Simulation summary

Cu2Ba4AsP in P2/m, monoclinic was studied in r2SCAN, where its mean distance from the Cu site to its 6 nearest neighbours equals 3.482 Å. Within HSE06, Cu2K6IBr3 in C2, monoclinic is found to have a mean distance from the Cu site to its 6 nearest neighbours of 3.453 Å.